Within PBEsol, F5 I1 Pb3 in Cmc2₁ ([010]–[100] shear strain: +1.2%) is found to have an electron effective mass of 0.82 mₑ.